Simulation summary

Q: What does r²SCAN give for ZnAgCuSiS2Te2 [C2]?
A: The energy of mixing from Cu2ZnSiS2Te2 and Ag2ZnSiS2Te2 in the Fmm2 structure is 4.741 meV/atom.